First-principles data

MgO [Fm-3m], C on O's site by DD-RSH-CAM -> nearest-neighbor C-Mg distance (charge state 0) 2.19 Å, off-centre displacement of the C atom at charge 0 0.00 Å, nearest-neighbor C-Mg distance (charge state -1) 2.12 Å, off-centre displacement of the C atom at charge -1 0.00 Å, nearest-neighbor C-Mg distance (charge state -2) 2.06 Å, off-centre displacement of the C atom at charge -2 0.00 Å
rutile MgF2 [P42/mnm], interstitial C by DFT-r2SCAN (remark: the guest may have taken a host atom's site) -> nearest-neighbor C-Mg distance (charge state -3) 2.10 Å